Computed values

1T-HfSe2 (P-3m1), -1% uniaxial strain along [11-20]
functional: rev-vdW-DF2
remark: doubtful: two programs disagree under rev-vdW-DF2
theoretical energy gap: 0.22 eV
lab value: unstrained HfSe2 (P-3m1): band gap = 1.13 eV

monoclinic AgYTe₂ (P2/m)
functional: r²SCAN
remark: doubtful
average κL at 300 K: 0.893 W/mK
direction-averaged lattice contribution to the thermal conductivity at 300 K with every element isotopically pure: 0.894 W/mK

tetragonal ordered Sn₀.₇₅Ge₀.₂₅O₂ (P4̄m2)
functional: rigid-ion Morse (force field)
V/N: 12.5 Å3/atom

rhombohedral Ga₆InP₅As₂ (R3m)
functional: HSE
theoretical minimum vertical band gap: 1.302 eV

WRu2Si (P4/mmm)
functional: LDA
mean density of states in a window of roughly ±0.2 eV centred on EF: 0.582 states/eV per atom
Fermi velocity averaged over the Fermi surface: 5.236 10⁵ m/s

tetragonal MgK₂GeS₄ (I4̄2m)
functional: TM
remark: doubtful
harmonic mean of the directional hole effective masses: 1.042 m0

rhombohedral ordered Zr₀.₂₅Ti₀.₇₅S₂ (R3̄m)
functional: PET-OMAD-S (machine-learned potential)
Voigt–Reuss–Hill shear modulus: 29.50 GPa
Hill Young's modulus EH: 73.37 GPa
highest phonon frequency at q = 0 for the cell used in the calculation: 363.9 cm⁻¹
isotropic Poisson ratio (VRH): 0.243
vL (polycrystal): 4.992 km s⁻¹
polycrystalline transverse sound velocity: 2.907 km s⁻¹

tetragonal HgNiYGe₂ (I4̄m2), +0.75% biaxial strain in the (001) plane
functional: GGA-PBEsol
remark: without LO-TO splitting
highest-frequency Γ mode without LO–TO splitting: 277 cm⁻¹

orthorhombic ordered CsAgZn₀.₅Hg₀.₅Se₂ (C222)
functional: r2SCAN+D3(BJ)-ATM
harmonic mean of the directional hole effective masses: 0.531 m0
highest phonon frequency at q = 0 for the cell used in the calculation: 172.1 cm⁻¹

rhombohedral BiInRb₂I₆ (R3̄)
functional: PBEsol+D3(BJ)
theoretical energy gap: 0.96 eV

InGa2Al3As6 (P3m1)
functional: GGA-PBEsol
remark: without LO-TO splitting
highest-frequency Γ mode without LO–TO splitting: 373 cm⁻¹

rhombohedral ordered Mg₀.₂₅Hg₀.₅Zn₀.₂₅S (R3m)
functional: PET-OMat-S (machine-learned potential)
remark: without LO-TO splitting
highest-frequency Γ mode without LO–TO splitting: 351 cm⁻¹

trigonal Ge₅Si₂C (P3m1), +0.75% uniaxial strain along [11-20]
functional: r²SCAN
a: 3.791 angstrom
length of lattice vector c: 12.41 angstrom
density: 4.614 g/cm^3
average distance from each atom to its closest neighbor: 2.230 angstrom
distance from germanium to the closest atom in its first coordination shell: 2.257 angstrom
distance from germanium to the furthest atom in its first coordination sphere: 2.463 angstrom

orthorhombic CoCrNb (Imma), at 12 GPa
functional: GGA-PBEsol
remark: without LO-TO splitting
highest-frequency Γ mode without LO–TO splitting: 372 cm⁻¹

orthorhombic ZrGeO₄ (Cmmm), +1.6% biaxial strain in the (010) plane
functional: HSE
theoretical energy gap: 2.91 eV

tetragonal BaSiCl₄F₂ (I4/mmm)
functional: GGA-PBEsol
total (electronic + ionic) dielectric constant: 7.2

trigonal Sn₂CuCo (P3̄m1)
functional: PET-OMat-S (machine-learned potential)
lowest ω_opt(Γ) (< 0 if imaginary): 127.7 cm⁻¹

orthorhombic ordered Hg₀.₂₅Zn₀.₇₅Se₀.₂₅Te₀.₇₅ (Pmm2), +2.25% shear strain between [100] and [010]
functional: SevenNet-l3i5 (machine-learned potential)
remark: without LO-TO splitting
highest-frequency Γ mode without LO–TO splitting: 183 cm⁻¹

tetragonal ZnO (P4₂/mnm)
functional: LDA+U
total (electronic + ionic) dielectric constant: 7.8
lab value: ZnO (wurtzite, P63mc): static permittivity = 8.5 (averaged)

tetragonal Zn₂Pt₆VNb₃ (I4mm)
functional: GGA-PBEsol
mean density of states in a window of roughly ±0.4 eV centred on EF: 0.538 states/eV per atom
Voigt–Reuss–Hill shear modulus: 109.5 GPa
Hill Young's modulus EH: 284.1 GPa
highest phonon frequency at q = 0 for the cell used in the calculation: 255.8 cm⁻¹
mixing enthalpy with respect to P4/mmm V₂Pt₃Zn and P4/mmm Nb₂Pt₃Zn: 7.156 meV atom⁻¹
isotropic Poisson ratio (VRH): 0.297

rhombohedral Al₅N₃As₂ (R3m)
functional: rev-vdW-DF2
mean density of states in a window of roughly ±0.2 eV centred on EF: 0.269 states/eV per atom

wolframite-type MoMgO₄
functional: BLYP
remark: doubtful
harmonic mean of the directional hole effective masses: 3.173 m0

trigonal ordered In₀.₅Al₁.₅NAs (P3m1)
functional: PBEsol+D3(BJ)+SOC
mean density of states in a window of roughly ±0.2 eV centred on EF: 0.084 states/eV per atom

tetragonal Pb₂GeS₂Se (I4/mmm)
functional: PET-MAD-S 1.6 (machine-learned potential)
remark: without LO-TO splitting
highest-frequency Γ mode without LO–TO splitting: 177 cm⁻¹